DFT results

At the HISS level, Sr₂Au [I4/mcm, No. 140] shows a density of electronic states g(E) within roughly 0.2 eV on either side of the Fermi level of 0.661 states/eV per atom.

According to hybrid DFT (HSE06), Ca₃Mg [Pm3̄m, No. 221] has a density of electronic states g(E) within roughly 0.2 eV on either side of the Fermi level of 0.882 states/eV per atom.

At the HISS level, MnCo₃Ga₄ [P4/mmm, No. 123] (under uniaxial strain of +1% in the [001] direction) shows a density of electronic states g(E) within roughly 0.2 eV on either side of the Fermi level of 0.199 states/eV per atom, a spin polarization near the Fermi level of -12.46 %, a highest spin moment of any atom of 4.381 Bohr magnetons, an elastic strain energy of 5.948 meV per atom and a uniaxial normal stress (compression negative) of 0.738 GPa.

According to hybrid DFT (HSE06), LaMo2Si2C [P4/mmm] (+2.4% uniaxial strain along [110], other dimensions held) has a density of electronic states g(E) within roughly 0.2 eV on either side of the Fermi level of 0.328 states/eV per atom, an elastic strain energy of 9.489 meV per atom and a uniaxial normal stress (compression negative) of 7.439 GPa.

According to TM, La₂PtSn₃ [Imm2, No. 44] has a density of electronic states g(E) within roughly 0.2 eV on either side of the Fermi level of 0.562 states/eV per atom.

According to SCAN+rVV10, Ni2AgZn [Fm-3m] (at 16 GPa) has a density of electronic states g(E) within roughly 0.2 eV on either side of the Fermi level of 0.275 states/eV per atom.

At the DFT (PBEsol) level, Cu₂CdSnSTe₃ [Cm, No. 8] (at 2 GPa) shows a density of electronic states g(E) within roughly 0.2 eV on either side of the Fermi level of 0.042 states/eV per atom.

At the hybrid DFT (HSE06) level, BaCu₂GaS₄ [I4̄2m, No. 121] shows a density of electronic states g(E) within roughly 0.2 eV on either side of the Fermi level of 0.397 states/eV per atom.

At the r2SCAN+D3(BJ)-ATM+SOC level, Al₂Rh [Pmmm, No. 47] (same cell size and shape as Al₂Cu) shows a density of electronic states g(E) within roughly 0.2 eV on either side of the Fermi level of 0.295 states/eV per atom.

At the hybrid DFT (HSE06) level, Sc₅Rh [C2/m, No. 12] shows a density of electronic states g(E) within roughly 0.2 eV on either side of the Fermi level of 0.884 states/eV per atom.

At the hybrid DFT (HSE06) level, RuCu₂Al₂ [P3m1, No. 156] shows a density of electronic states g(E) within roughly 0.2 eV on either side of the Fermi level of 0.360 states/eV per atom.

According to DFT (r2SCAN), Ta2MoIr [Fm-3m] (on the lattice of Ta2NbIr) has a density of electronic states g(E) within roughly 0.2 eV on either side of the Fermi level of 0.694 states/eV per atom and an avg. Fermi velocity vF of 4.201 10⁵ m/s.

According to PBEsol+SOC, ZrNbAl [P6₃/mmc, No. 194] has a density of electronic states g(E) within roughly 0.2 eV on either side of the Fermi level of 0.460 states/eV per atom.

According to rVV10, ordered CaGe₂As₀.₅P₁.₅ [Pm, No. 6] has a density of electronic states g(E) within roughly 0.2 eV on either side of the Fermi level of 0.059 states/eV per atom.

According to hybrid DFT (HSE06), AlNiCu2 [Pmm2] (on the lattice of IrNiCu2) has a density of electronic states g(E) within roughly 0.2 eV on either side of the Fermi level of 0.328 states/eV per atom and an avg. Fermi velocity vF of 7.529 10⁵ m/s.

At the hybrid DFT (HSE06) level, NbWO₅ [Amm2, No. 38] (same cell size and shape as RuWO₅) shows a density of electronic states g(E) within roughly 0.2 eV on either side of the Fermi level of 0.265 states/eV per atom.

At the SOGGA11 level, NbPt₂ [Immm, No. 71] (under biaxial strain of +0.8% in the (001) plane) shows a density of electronic states g(E) within roughly 0.2 eV on either side of the Fermi level of 0.560 states/eV per atom, an avg. Fermi velocity vF of 6.110 10⁵ m/s, an elastic strain energy of 2.645 meV per atom and an average in-plane stress (σxx + σyy)/2 (tensile > 0) of 3.632 GPa.

According to hybrid DFT (HSE06), TiRu₄Al₃ [P4/mmm, No. 123] has a density of electronic states g(E) within roughly 0.2 eV on either side of the Fermi level of 0.543 states/eV per atom.

At the DFT (PBEsol) level, NbAu₅ [Cmmm, No. 65] (remark: doubtful: the average over energy may be far from the value at the Fermi level itself, and can even change the other way) shows a density of electronic states g(E) within roughly 0.2 eV on either side of the Fermi level of 0.868 states/eV per atom.

According to OFR2, AgCu₂Br₄ [I4̄, No. 82] (same cell size and shape as AgCu₂I₄) has a density of electronic states g(E) within roughly 0.2 eV on either side of the Fermi level of 1.193 states/eV per atom.

At the DFT (r2SCAN) level, Ni₂CuGa [P4/mmm, No. 123] shows a density of electronic states g(E) within roughly 0.2 eV on either side of the Fermi level of 0.300 states/eV per atom.

According to r2SCAN+rVV10, NiMgGe [P4/nmm, No. 129] has a density of electronic states g(E) within roughly 0.2 eV on either side of the Fermi level of 0.562 states/eV per atom.

At the DFT (LDA) level, Hf₂Zr₃Rh [R3̄m, No. 166] shows a density of electronic states g(E) within roughly 0.2 eV on either side of the Fermi level of 1.161 states/eV per atom.

According to DFT (PBEsol), LaCoZnGa₂ [I4̄m2, No. 119] has a density of electronic states g(E) within roughly 0.2 eV on either side of the Fermi level of 0.972 states/eV per atom, a spin polarization near the Fermi level of -27.49 %, a modulus of rigidity (Hill average) of 32.43 GPa, an aggregate Young's modulus Y (VRH) of 87.22 GPa, a C11 of 144.8 GPa and a C12 of 61.42 GPa.

At the HSE12s level, TaWMo₄ [Cmmm, No. 65] shows a density of electronic states g(E) within roughly 0.2 eV on either side of the Fermi level of 0.372 states/eV per atom.

According to DFT (r2SCAN), Pt₃SeS₃Te₂ [P3m1, No. 156] (under biaxial strain of -2.4% in the (0001) plane) has a density of electronic states g(E) within roughly 0.2 eV on either side of the Fermi level of 0.224 states/eV per atom.

At the DFT (LDA) level, Ti₂PdAu₃ [P4mm, No. 99] shows a density of electronic states g(E) within roughly 0.2 eV on either side of the Fermi level of 0.614 states/eV per atom.

According to DFT (LDA), RuPt [P4/mmm, No. 123] (+3.6% [100]/[001] shear strain) has a density of electronic states g(E) within roughly 0.2 eV on either side of the Fermi level of 1.306 states/eV per atom, an avg. Fermi velocity vF of 4.933 10⁵ m/s, an elastic strain energy of 13.48 meV per atom and a shearing stress (τ) of 8.434 GPa.

According to DFT (r2SCAN), Zr2W3N5 [P-6m2] (on the lattice of Ti2W3N5) has a density of electronic states g(E) within roughly 0.2 eV on either side of the Fermi level of 0.252 states/eV per atom.

At the WC+SOC level, Rh₂Cu [I4/mmm, No. 139] (same cell size and shape as Au₂Cu) shows a density of electronic states g(E) within roughly 0.2 eV on either side of the Fermi level of 1.717 states/eV per atom and an avg. Fermi velocity vF of 2.359 10⁵ m/s.

According to DFT (LDA), Heusler ScCu₂In (under biaxial strain of -2% in the (001) plane) has a density of electronic states g(E) within roughly 0.2 eV on either side of the Fermi level of 0.348 states/eV per atom, an avg. Fermi velocity vF of 5.885 10⁵ m/s, an elastic strain energy of 5.237 meV per atom and an average in-plane stress (σxx + σyy)/2 (tensile > 0) of -2.570 GPa.

At the DFT (PBEsol) level, NiPd₃Co₄ [C222, No. 21] shows a density of electronic states g(E) within roughly 0.2 eV on either side of the Fermi level of 1.154 states/eV per atom, a spin polarization near the Fermi level of -72.65 %, a modulus of rigidity (Hill average) of 85.13 GPa, an aggregate Young's modulus Y (VRH) of 225.8 GPa, a highest spin moment of any atom of 1.877 Bohr magnetons and a Poisson's ratio (Voigt–Reuss–Hill average) of 0.326.